[PBEsol] Ag2MgSe4Sn in P-42m, No. 111, +1.5% uniaxial strain along [001]: density of states within about 0.2 eV of the Fermi energy = 0.101 states/eV per atom, strain energy E_s = 0.453 meV atom⁻¹, uniaxial stress (+ tensile, − compressive) = 0.370 GPa
[WC] BaY4Ca in P4/mmm: atomic volume = 34.8 Å³/atom
[WC] MoVN in P3m1, on the lattice of TiVN: density of states within about 0.2 eV of the Fermi energy = 0.746 states/eV per atom, mean magnitude of the group velocity on the Fermi surface = 4.707 10⁵ m/s
[HSE06] CoGeTa in P6_3mc, No. 186 (remark: doubtful: the average over energy may be far from the value at the Fermi level itself, and can even change the other way): density of states within about 0.2 eV of the Fermi energy = 0.225 states/eV per atom
[rVV10] SSeTe2Zr2 in P3m1, No. 156: frequency of the lowest Γ-point optical mode (negative values denote imaginary frequencies) = 23.88 cm^-1
[TASK] CdMg4S6Zn in C2/m, No. 12, at 5 GPa: theoretical E_gap = 3.25 eV
[HSE06] Y2Pt6B in Fm-3m, on the lattice of Y2Ni6B: density of states within about 0.2 eV of the Fermi energy = 0.600 states/eV per atom
[PET-OMAD-S (machine-learned potential)] Al3AsNP in P3m1, No. 156: heat of formation = -0.50 eV/atom
[GFN1-xTB (tight binding)] GeSi7 in P-4m2, -1.5% uniaxial strain along [001]: strain energy E_s = 1.317 meV atom⁻¹, uniaxial stress (+ tensile, − compressive) = -1.255 GPa
[r2SCAN] chalcopyrite CdSnP2 in I-42d, +3% shear strain between [110] and [001]: frequency of the lowest Γ-point optical mode (negative values denote imaginary frequencies) = 59.66 cm^-1
[LDA] Ag2CsRbTe2 in P-3m1, No. 164: theoretical minimum direct energy gap = 0.283 eV
[v2-sregTM] GaSc3Zn2 in P-3m1, No. 164: density of states within about 0.2 eV of the Fermi energy = 0.742 states/eV per atom